Relaxed structures from a DFT study of C substituting for Si at the coincidence interface of C54 TiSi2(001) with N-terminated TiN(111)

They can include metastable forms and reference structures, such as a clean host or a free molecule. Learned potentials proposed many of the starting structures, and made any amorphous part.

A periodic cell (CN76Si79Ti97), relaxed in r2SCAN with the first 59 atoms held:
253
Lattice="11.873 4.1324 0 2.3153 12.3972 0 0.3063 0.0938 21.0042" pbc="T T T"
Ti 1.578 0.713 17.341
Ti 7.681 5.336 17.333
Ti 9.275 7.725 17.336
Ti 6.421 7.929 17.324
Ti 3.5 8.15 17.324
Ti 5.175 10.5 17.3
Ti 6.746 12.921 17.267
Ti 6.043 2.951 17.36
Ti 3.167 3.127 17.389
Ti 10.599 5.1 17.385
Ti 4.798 5.538 17.368
Ti 1.856 5.755 17.435
Ti 12.162 7.48 17.368
Ti 10.864 10.109 17.398
Ti 7.993 10.312 17.367
Ti 2.295 10.737 17.427
Ti 12.488 12.507 17.434
Ti 9.603 12.75 17.401
Ti 11.27 15.127 17.386
N 4.554 2.164 18.408
N 10.671 6.753 18.432
N 7.794 7.007 18.414
N 2.052 7.411 18.446
N 1.678 2.338 18.463
N 6.182 4.607 18.523
N 6.521 9.55 18.486
N 5.36 12.186 18.52
N 9.073 4.479 18.644
N 9.327 9.389 18.632
N 3.772 9.729 18.599
N 10.901 11.841 18.568
N 8.017 12.063 18.587
N 9.78 14.42 18.577
N 14.333 16.489 18.624
N 12.162 9.112 18.674
N 12.675 14.261 18.685
N 3.288 4.793 19.037
N 4.884 7.175 19.005
Ti 4.228 11.303 19.947
Si 6.691 12.444 19.869
Si 4.202 8.616 19.964
Ti 9.151 11.1 19.983
Si 9.044 5.598 20.117
Ti 6.818 7.095 20.14
Ti 11.35 15.359 20.13
Si 1.913 1.937 20.195
Ti 4.386 2.995 20.168
Si 6.701 4.378 20.225
Si 4.327 5.831 20.167
Ti 11.506 7.205 20.189
Si 9.211 8.439 20.199
Si 6.61 9.917 20.213
Si 9.079 14.273 20.209
Si 11.72 4.642 20.271
Ti 1.909 7.104 20.342
Si 11.635 9.757 20.302
Si 11.436 12.152 20.262
Si 13.279 13.705 20.264
Si 2.072 4.324 20.4
Ti 2.792 9.055 1.204
Si 7.546 11.8 1.232
Ti 5.232 13.227 1.204
Ti 9.974 4.934 1.28
Ti 5.224 4.979 1.298
Si 5.189 7.704 1.313
Ti 7.583 9.064 1.274
Si 5.216 10.568 1.3
Si 2.756 11.762 1.284
Ti 9.927 13.186 1.273
Si 12.345 14.656 1.35
Si 0.549 2.25 1.417
Si 5.262 2.241 1.394
Si 7.547 3.528 1.371
Si 2.884 3.58 1.399
Si 2.922 6.32 1.37
Si 7.675 6.354 1.372
Si 9.938 7.648 1.383
Si 9.977 10.43 1.357
Ti 12.392 9.085 1.458
Si 12.268 11.766 1.512
Si 2.868 2.192 3.431
Ti 5.205 9.098 3.434
Si 2.9 10.473 3.425
Si 7.58 10.505 3.447
Ti 0.497 0.781 3.458
Si 5.163 3.551 3.494
Si 9.903 3.561 3.491
Ti 7.587 4.932 3.509
Ti 2.839 4.958 3.522
Si 9.998 6.335 3.47
Si 5.251 6.36 3.46
Si 2.789 7.695 3.451
Si 7.596 7.679 3.479
Si 12.302 7.657 3.528
Ti 9.983 9.056 3.501
Si 5.189 11.827 3.472
Si 9.916 11.793 3.486
Ti 7.552 13.21 3.453
Ti 12.318 13.236 3.531
Si 9.954 14.6 3.496
Si 12.389 10.495 3.586
Si 3.984 1.551 5.547
Si 11.069 5.462 5.523
Si 6.374 8.329 5.525
Si 8.8 9.832 5.515
Ti 1.603 2.875 5.644
Si 1.583 5.508 5.641
Si 6.304 5.569 5.609
Ti 4.035 7.085 5.619
Si 1.832 8.556 5.615
Si 4.029 9.797 5.603
Si 4.034 12.592 5.592
Si 8.74 12.59 5.612
Ti 13.517 15.255 5.597
Ti 6.376 2.913 5.702
Si 3.986 4.258 5.719
Si 8.805 4.263 5.653
Ti 8.815 7.002 5.667
Si 11.205 8.453 5.668
Ti 11.133 11.086 5.742
Si 11.093 13.866 5.685
Ti 6.419 11.161 5.78
Si 7.821 8.84 7.351
Si 10.989 6.86 7.49
Si 13.193 11.295 7.551
Si 11.247 4.163 7.697
Ti 6.354 6.947 7.706
Ti 8.733 11.121 7.679
Ti 4.113 11.282 7.706
Si 2.333 4.016 7.793
Si 4.563 8.708 7.754
Si 11.038 12.528 7.823
Si 6.088 13.062 7.755
Si 8.894 13.826 7.815
Ti 11.132 15.266 7.835
Si 4.695 3.001 7.853
Si 6.652 4.42 7.909
Si 8.732 5.599 7.883
Si 3.67 6.219 7.891
Si 13.462 14.056 7.874
Si 11.191 9.627 8.015
Si 1.519 1.562 8.053
C 6.443 11.343 8.194
Si 8.179 7.176 9.533
Si 9.287 9.303 9.475
Si 3.336 9.729 9.511
Ti 1.891 5.767 9.842
Si 5.829 8.164 9.815
Si 7.28 10.861 9.774
Ti 10.508 5.118 9.924
Ti 12.194 7.505 9.887
Ti 6.123 2.93 10.028
Ti 3.209 3.033 9.986
Ti 4.962 5.523 9.974
Si 3.869 12.239 9.994
Ti 12.545 12.6 9.956
Ti 9.646 12.651 9.99
Si 11.329 15.161 10.277
N 6.532 9.538 10.751
N 12.01 4.179 11.049
N 3.34 4.826 11.007
N 8.063 11.904 11.044
N 4.596 2.212 11.141
N 10.739 6.755 11.075
N 5.01 7.232 11.093
N 1.99 7.419 11.079
N 12.334 9.135 11.105
N 11.03 11.816 11.136
N 1.696 2.466 11.159
N 9.134 4.297 11.203
N 6.228 4.576 11.17
N 7.857 6.973 11.234
N 9.432 9.389 11.216
N 3.601 9.781 11.23
N 5.146 12.204 11.183
N 12.557 14.206 11.2
N 9.847 14.389 11.157
Ti 3.075 1.489 12.313
Ti 9.265 6.036 12.311
Ti 3.367 6.506 12.253
Ti 10.844 8.416 12.275
Ti 12.337 10.81 12.291
Ti 9.546 11.041 12.346
Ti 6.588 11.311 12.331
Ti 8.21 13.648 12.326
Ti 7.542 3.685 12.412
Ti 4.667 3.912 12.401
Ti 1.87 4.135 12.358
Ti 12.14 5.845 12.357
Ti 6.355 6.221 12.369
Ti 7.939 8.648 12.358
Ti 4.988 8.86 12.372
Ti 2.114 9.038 12.35
Ti 3.723 11.456 12.45
Ti 11.098 13.421 12.477
Ti 12.835 15.8 12.458
N 1.575 0.758 13.637
N 6.06 2.928 13.617
N 3.179 3.153 13.628
N 10.602 5.105 13.611
N 7.72 5.318 13.627
N 4.791 5.555 13.606
N 1.915 5.777 13.605
N 12.198 7.518 13.599
N 9.31 7.711 13.586
N 6.416 7.927 13.581
N 3.518 8.129 13.594
N 10.902 10.091 13.618
N 8.009 10.317 13.569
N 5.143 10.519 13.597
N 12.505 12.471 13.638
N 9.611 12.707 13.633
N 6.742 12.93 13.597
N 2.26 10.71 13.666
N 11.28 15.107 13.671
Ti 4.564 2.221 14.845
Ti 7.775 6.979 14.837
Ti 4.922 7.19 14.828
Ti 9.402 9.389 14.842
Ti 6.516 9.583 14.844
Ti 8.147 11.957 14.825
Ti 5.244 12.183 14.829
Ti 1.68 2.436 14.873
Ti 11.933 4.154 14.915
Ti 9.084 4.378 14.876
Ti 6.182 4.591 14.916
Ti 3.309 4.827 14.895
Ti 10.674 6.765 14.861
Ti 2.033 7.396 14.905
Ti 12.289 9.162 14.873
Ti 3.638 9.815 14.863
Ti 11.02 11.766 14.926
Ti 12.658 14.152 14.912
Ti 9.772 14.381 14.885
N 6.644 11.248 16.049
N 3.06 1.487 16.077
N 7.577 3.648 16.121
N 4.668 3.878 16.123
N 1.798 4.101 16.131
N 12.068 5.822 16.11
N 9.188 6.047 16.114
N 6.274 6.252 16.11
N 3.405 6.469 16.144
N 10.787 8.457 16.104
N 7.894 8.652 16.075
N 5.025 8.841 16.072
N 9.501 11.054 16.143
N 3.77 11.458 16.126
N 8.26 13.666 16.08
N 2.137 9.071 16.151
N 12.397 10.825 16.161
N 11.132 13.446 16.156
N 12.773 15.817 16.154

A periodic cell (CN76Si79Ti97), relaxed in r2SCAN with the first 59 atoms held:
253
Lattice="11.873 4.1324 0 2.3153 12.3972 0 0.3063 0.0938 21.0042" pbc="T T T"
Ti 1.578 0.713 17.341
Ti 7.681 5.336 17.333
Ti 9.275 7.725 17.336
Ti 6.421 7.929 17.324
Ti 3.5 8.15 17.324
Ti 5.175 10.5 17.3
Ti 6.746 12.921 17.267
Ti 6.043 2.951 17.36
Ti 3.167 3.127 17.389
Ti 10.599 5.1 17.385
Ti 4.798 5.538 17.368
Ti 1.856 5.755 17.435
Ti 12.162 7.48 17.368
Ti 10.864 10.109 17.398
Ti 7.993 10.312 17.367
Ti 2.295 10.737 17.427
Ti 12.488 12.507 17.434
Ti 9.603 12.75 17.401
Ti 11.27 15.127 17.386
N 4.554 2.164 18.408
N 10.671 6.753 18.432
N 7.794 7.007 18.414
N 2.052 7.411 18.446
N 1.678 2.338 18.463
N 6.182 4.607 18.523
N 6.521 9.55 18.486
N 5.36 12.186 18.52
N 9.073 4.479 18.644
N 9.327 9.389 18.632
N 3.772 9.729 18.599
N 10.901 11.841 18.568
N 8.017 12.063 18.587
N 9.78 14.42 18.577
N 14.333 16.489 18.624
N 12.162 9.112 18.674
N 12.675 14.261 18.685
N 3.288 4.793 19.037
N 4.884 7.175 19.005
Ti 4.228 11.303 19.947
Si 6.691 12.444 19.869
Si 4.202 8.616 19.964
Ti 9.151 11.1 19.983
Si 9.044 5.598 20.117
Ti 6.818 7.095 20.14
Ti 11.35 15.359 20.13
Si 1.913 1.937 20.195
Ti 4.386 2.995 20.168
Si 6.701 4.378 20.225
Si 4.327 5.831 20.167
Ti 11.506 7.205 20.189
Si 9.211 8.439 20.199
Si 6.61 9.917 20.213
Si 9.079 14.273 20.209
Si 11.72 4.642 20.271
Ti 1.909 7.104 20.342
Si 11.635 9.757 20.302
Si 11.436 12.152 20.262
Si 13.279 13.705 20.264
Si 2.072 4.324 20.4
Ti 2.779 9.044 1.187
Ti 7.573 9.034 1.249
Si 7.546 11.796 1.217
Ti 5.227 13.229 1.171
Ti 9.968 4.917 1.292
Ti 5.216 4.95 1.29
Si 5.184 7.673 1.269
Si 5.192 10.559 1.253
Si 2.74 11.754 1.268
Ti 9.922 13.167 1.274
Si 0.546 2.241 1.417
Si 5.266 2.22 1.402
Si 7.538 3.509 1.376
Si 2.869 3.554 1.4
Si 2.909 6.288 1.356
Si 7.678 6.327 1.367
Si 9.931 7.63 1.393
Si 9.97 10.403 1.357
Si 12.33 14.638 1.354
Ti 12.382 9.064 1.462
Si 12.261 11.744 1.516
Ti 5.207 9.08 3.332
Ti 0.477 0.77 3.449
Si 5.269 6.336 3.419
Si 2.782 7.681 3.395
Si 2.874 10.444 3.417
Si 7.62 10.464 3.357
Si 5.132 11.835 3.36
Si 2.888 2.169 3.454
Si 5.151 3.519 3.507
Si 9.897 3.53 3.503
Ti 2.845 4.936 3.514
Ti 7.586 4.916 3.517
Si 10.003 6.317 3.488
Si 12.314 7.634 3.544
Si 7.591 7.65 3.46
Ti 9.986 9.031 3.525
Si 9.939 11.759 3.49
Ti 7.548 13.173 3.464
Ti 12.32 13.21 3.54
Si 9.949 14.576 3.508
Si 12.382 10.462 3.594
Ti 4.019 6.984 5.498
Si 6.344 8.358 5.495
Si 4.024 9.707 5.464
Si 8.695 9.768 5.533
Ti 6.373 11.147 5.475
Si 4.042 12.499 5.541
Si 3.931 1.422 5.609
Si 11.075 5.406 5.554
Si 6.288 5.553 5.63
Si 1.853 8.476 5.621
Si 8.784 12.508 5.606
Ti 13.496 15.2 5.625
Ti 1.602 2.799 5.664
Ti 6.341 2.84 5.712
Si 8.779 4.214 5.66
Si 3.971 4.255 5.715
Si 1.612 5.48 5.652
Ti 8.786 6.948 5.669
Si 11.209 8.412 5.685
Si 11.069 13.81 5.705
Ti 11.143 11.034 5.755
Si 11.016 6.773 7.506
Si 6.221 9.74 7.499
Si 8.292 8.523 7.578
Ti 3.995 11.141 7.624
Si 13.2 11.342 7.6
Si 11.233 4.114 7.739
Ti 6.192 7.061 7.686
Ti 8.664 11.032 7.745
Si 4.58 2.821 7.775
Si 2.254 4.03 7.792
Si 3.635 6.158 7.806
Si 6.375 12.292 7.762
Si 10.993 12.482 7.838
Si 8.795 13.725 7.83
Ti 11.092 15.228 7.84
Si 6.514 4.428 7.873
Si 8.656 5.534 7.88
Si 13.445 13.97 7.912
Si 2.115 1.409 7.969
Si 11.358 9.61 8.049
C 4.906 9.132 8.626
Si 8.026 7.073 9.545
Si 9.524 9.265 9.506
Si 3.427 9.792 9.531
Ti 1.894 5.787 9.841
Ti 10.487 5.126 9.938
Ti 12.127 7.59 9.888
Si 5.825 8.298 9.944
Si 7.444 10.863 9.9
Si 3.905 12.313 9.91
Ti 6.09 2.932 10.003
Ti 3.178 3.039 9.978
Ti 4.944 5.585 9.982
Ti 12.512 12.59 9.972
Ti 9.662 12.67 10.007
Si 11.317 15.159 10.277
N 6.624 9.586 10.928
N 12.025 4.215 11.003
N 3.339 4.848 11.002
N 4.587 2.224 11.13
N 1.673 2.487 11.14
N 10.717 6.762 11.093
N 5.002 7.268 11.121
N 1.99 7.437 11.082
N 12.326 9.157 11.115
N 8.111 11.937 11.136
N 9.121 4.305 11.199
N 6.214 4.598 11.152
N 9.428 9.38 11.233
N 3.606 9.781 11.238
N 11.024 11.823 11.157
N 5.153 12.211 11.161
N 12.552 14.216 11.2
N 9.831 14.408 11.16
N 7.846 6.992 11.252
Ti 3.075 1.507 12.309
Ti 1.876 4.147 12.349
Ti 12.141 5.864 12.338
Ti 9.263 6.043 12.331
Ti 3.357 6.524 12.268
Ti 10.847 8.412 12.312
Ti 2.106 9.048 12.346
Ti 12.347 10.815 12.307
Ti 8.206 13.672 12.332
Ti 7.53 3.702 12.401
Ti 4.661 3.932 12.388
Ti 6.339 6.233 12.388
Ti 7.947 8.664 12.39
Ti 4.99 8.875 12.427
Ti 9.566 11.045 12.384
Ti 6.57 11.331 12.354
Ti 3.721 11.481 12.413
Ti 12.836 15.813 12.449
Ti 11.099 13.435 12.488
N 1.571 0.768 13.626
N 6.055 2.942 13.617
N 3.177 3.162 13.626
N 10.605 5.109 13.61
N 7.714 5.324 13.631
N 4.785 5.564 13.61
N 1.913 5.784 13.614
N 12.204 7.519 13.606
N 9.317 7.711 13.607
N 6.415 7.933 13.604
N 3.509 8.141 13.608
N 10.907 10.096 13.638
N 8.011 10.329 13.59
N 5.134 10.541 13.609
N 12.504 12.483 13.644
N 9.611 12.719 13.642
N 6.739 12.949 13.604
N 2.264 10.723 13.655
N 11.278 15.121 13.667
Ti 4.56 2.229 14.843
Ti 7.774 6.982 14.845
Ti 4.917 7.193 14.843
Ti 8.148 11.969 14.836
Ti 5.24 12.195 14.831
Ti 1.675 2.441 14.873
Ti 11.931 4.16 14.911
Ti 9.079 4.38 14.877
Ti 6.179 4.595 14.917
Ti 3.306 4.831 14.892
Ti 10.674 6.764 14.867
Ti 2.031 7.407 14.911
Ti 12.288 9.168 14.878
Ti 9.406 9.39 14.864
Ti 6.518 9.59 14.857
Ti 3.634 9.829 14.865
Ti 11.022 11.774 14.937
Ti 12.658 14.163 14.912
Ti 9.773 14.39 14.888
N 3.06 1.493 16.077
N 7.575 3.651 16.123
N 4.666 3.882 16.126
N 1.799 4.102 16.133
N 12.07 5.823 16.113
N 9.187 6.047 16.118
N 6.273 6.254 16.114
N 3.402 6.47 16.148
N 10.79 8.456 16.111
N 7.894 8.653 16.082
N 5.021 8.847 16.075
N 9.501 11.058 16.146
N 6.642 11.255 16.052
N 3.769 11.464 16.126
N 8.259 13.674 16.082
N 2.136 9.077 16.152
N 12.398 10.828 16.166
N 11.132 13.452 16.156
N 12.773 15.822 16.154

A periodic cell (CN76Si79Ti97), relaxed in r2SCAN with the first 59 atoms held:
253
Lattice="11.873 4.1324 0 2.3153 12.3972 0 0.3063 0.0938 21.0042" pbc="T T T"
Ti 1.578 0.713 17.341
Ti 7.681 5.336 17.333
Ti 9.275 7.725 17.336
Ti 6.421 7.929 17.324
Ti 3.5 8.15 17.324
Ti 5.175 10.5 17.3
Ti 6.746 12.921 17.267
Ti 6.043 2.951 17.36
Ti 3.167 3.127 17.389
Ti 10.599 5.1 17.385
Ti 4.798 5.538 17.368
Ti 1.856 5.755 17.435
Ti 12.162 7.48 17.368
Ti 10.864 10.109 17.398
Ti 7.993 10.312 17.367
Ti 2.295 10.737 17.427
Ti 12.488 12.507 17.434
Ti 9.603 12.75 17.401
Ti 11.27 15.127 17.386
N 4.554 2.164 18.408
N 10.671 6.753 18.432
N 7.794 7.007 18.414
N 2.052 7.411 18.446
N 1.678 2.338 18.463
N 6.182 4.607 18.523
N 6.521 9.55 18.486
N 5.36 12.186 18.52
N 9.073 4.479 18.644
N 9.327 9.389 18.632
N 3.772 9.729 18.599
N 10.901 11.841 18.568
N 8.017 12.063 18.587
N 9.78 14.42 18.577
N 14.333 16.489 18.624
N 12.162 9.112 18.674
N 12.675 14.261 18.685
N 3.288 4.793 19.037
N 4.884 7.175 19.005
Ti 4.228 11.303 19.947
Si 6.691 12.444 19.869
Si 4.202 8.616 19.964
Ti 9.151 11.1 19.983
Si 9.044 5.598 20.117
Ti 6.818 7.095 20.14
Ti 11.35 15.359 20.13
Si 1.913 1.937 20.195
Ti 4.386 2.995 20.168
Si 6.701 4.378 20.225
Si 4.327 5.831 20.167
Ti 11.506 7.205 20.189
Si 9.211 8.439 20.199
Si 6.61 9.917 20.213
Si 9.079 14.273 20.209
Si 11.72 4.642 20.271
Ti 1.909 7.104 20.342
Si 11.635 9.757 20.302
Si 11.436 12.152 20.262
Si 13.279 13.705 20.264
Si 2.072 4.324 20.4
Ti 2.792 9.068 1.203
Si 7.557 11.828 1.22
Ti 5.241 13.261 1.176
Ti 5.229 5.002 1.303
Ti 9.977 4.958 1.284
Si 5.19 7.714 1.307
Ti 7.585 9.074 1.257
Si 9.975 10.447 1.347
Si 5.21 10.585 1.27
Si 2.763 11.787 1.271
Ti 9.941 13.202 1.258
Si 12.344 14.683 1.33
Si 0.555 2.28 1.408
Si 5.271 2.252 1.398
Si 2.885 3.6 1.411
Si 7.55 3.554 1.358
Si 2.925 6.329 1.377
Si 7.675 6.374 1.379
Si 9.938 7.665 1.387
Ti 12.394 9.1 1.454
Si 12.278 11.769 1.502
Ti 0.462 0.827 3.441
Si 2.889 2.188 3.444
Ti 5.206 9.132 3.398
Si 2.87 10.499 3.406
Si 7.618 10.512 3.377
Si 5.13 11.884 3.373
Si 9.962 14.61 3.448
Si 5.181 3.592 3.481
Si 9.908 3.581 3.476
Ti 2.838 4.974 3.547
Ti 7.572 4.953 3.51
Si 5.24 6.402 3.485
Si 9.971 6.364 3.487
Si 2.8 7.708 3.454
Si 7.554 7.692 3.476
Si 12.27 7.692 3.523
Ti 9.971 9.085 3.495
Si 9.934 11.81 3.484
Ti 7.546 13.218 3.467
Ti 12.311 13.258 3.483
Si 12.38 10.513 3.575
Si 1.798 8.62 5.534
Si 4.013 9.849 5.527
Ti 6.402 11.256 5.487
Si 4.074 12.666 5.514
Ti 1.647 2.915 5.585
Ti 6.441 2.907 5.594
Si 8.813 4.28 5.631
Si 6.311 5.607 5.636
Si 11.107 5.575 5.565
Si 6.429 8.494 5.553
Si 8.743 9.842 5.556
Si 8.806 12.606 5.621
Si 11.088 13.896 5.638
Ti 13.507 15.309 5.584
Si 4.045 1.633 5.666
Si 4.051 4.18 5.718
Si 1.544 5.513 5.661
Ti 8.771 7.025 5.69
Ti 4.018 7.126 5.677
Si 11.192 8.501 5.651
Ti 11.163 11.125 5.728
Si 1.879 7.215 7.448
Si 10.681 6.959 7.574
Si 8.372 8.582 7.635
Si 6.323 9.944 7.587
Ti 4.013 11.306 7.622
Si 11.199 4.231 7.671
Si 3.889 5.632 7.741
Ti 6.302 7.071 7.7
Ti 8.652 11.114 7.749
Si 6.46 12.625 7.74
Si 1.347 1.728 7.828
Si 1.769 4.118 7.829
Si 6.315 4.306 7.838
Si 10.902 12.653 7.753
Si 8.638 13.893 7.825
Ti 11.086 15.278 7.812
Si 8.518 5.472 7.857
Si 4.315 8.669 7.859
Si 13.439 14.099 7.873
Si 11.471 10.346 8.299
C 4.978 13.178 8.723
Si 8.032 7.011 9.542
Si 9.678 9.292 9.489
Si 3.288 9.862 9.571
Ti 1.894 5.758 9.846
Ti 3.089 2.887 9.874
Ti 10.536 5.109 9.92
Ti 12.038 7.608 9.851
Si 5.728 8.206 9.857
Si 7.482 10.777 9.901
Ti 12.562 12.524 9.874
Ti 6.129 2.919 10.045
Ti 4.967 5.519 9.998
Si 4.058 12.242 10.035
Ti 9.651 12.64 9.989
Si 11.347 15.15 10.261
N 6.556 9.527 10.815
N 0.22 0.071 10.993
N 3.345 4.796 10.988
N 4.581 2.197 11.072
N 1.69 2.452 11.115
N 10.72 6.732 11.101
N 4.991 7.226 11.126
N 2.003 7.41 11.07
N 12.335 9.143 11.121
N 8.106 11.894 11.136
N 9.838 14.389 11.147
N 9.149 4.281 11.196
N 6.227 4.569 11.17
N 7.853 6.964 11.242
N 9.405 9.367 11.212
N 11.021 11.817 11.158
N 12.549 14.185 11.187
N 3.607 9.788 11.278
N 5.204 12.126 11.305
Ti 3.104 1.484 12.315
Ti 1.879 4.121 12.322
Ti 12.159 5.84 12.338
Ti 9.274 6.012 12.318
Ti 3.354 6.498 12.261
Ti 10.844 8.396 12.313
Ti 2.094 9.023 12.33
Ti 12.339 10.805 12.29
Ti 8.205 13.64 12.325
Ti 7.544 3.674 12.411
Ti 4.655 3.899 12.375
Ti 6.339 6.202 12.392
Ti 7.943 8.626 12.368
Ti 4.984 8.848 12.409
Ti 9.565 11.018 12.376
Ti 6.604 11.285 12.394
Ti 3.72 11.443 12.489
Ti 11.092 13.423 12.462
Ti 12.841 15.794 12.455
N 1.577 0.756 13.643
N 6.06 2.921 13.611
N 3.177 3.143 13.617
N 10.612 5.093 13.607
N 7.72 5.308 13.632
N 4.787 5.541 13.603
N 1.913 5.763 13.603
N 12.205 7.505 13.595
N 9.315 7.695 13.596
N 6.416 7.915 13.597
N 3.51 8.121 13.6
N 10.911 10.08 13.63
N 8.023 10.297 13.594
N 5.14 10.507 13.632
N 12.503 12.468 13.636
N 9.616 12.701 13.636
N 6.746 12.927 13.614
N 2.256 10.698 13.671
N 11.285 15.103 13.668
Ti 4.566 2.22 14.844
Ti 7.778 6.97 14.842
Ti 4.921 7.176 14.839
Ti 8.151 11.957 14.838
Ti 5.243 12.184 14.844
Ti 1.676 2.432 14.869
Ti 11.929 4.151 14.922
Ti 9.083 4.368 14.876
Ti 6.183 4.581 14.915
Ti 3.313 4.815 14.887
Ti 10.675 6.749 14.859
Ti 2.036 7.388 14.909
Ti 12.294 9.156 14.869
Ti 9.406 9.38 14.855
Ti 6.522 9.574 14.865
Ti 3.631 9.806 14.879
Ti 11.026 11.759 14.931
Ti 12.661 14.148 14.909
Ti 9.775 14.378 14.888
N 3.062 1.489 16.078
N 7.577 3.645 16.123
N 4.668 3.876 16.125
N 1.8 4.097 16.131
N 12.071 5.82 16.113
N 9.189 6.041 16.117
N 6.275 6.247 16.112
N 3.404 6.462 16.145
N 10.793 8.449 16.107
N 7.897 8.644 16.081
N 5.023 8.835 16.078
N 9.504 11.05 16.146
N 6.645 11.245 16.055
N 3.769 11.455 16.131
N 8.262 13.667 16.08
N 2.132 9.065 16.155
N 12.399 10.82 16.163
N 11.131 13.443 16.155
N 12.772 15.814 16.155
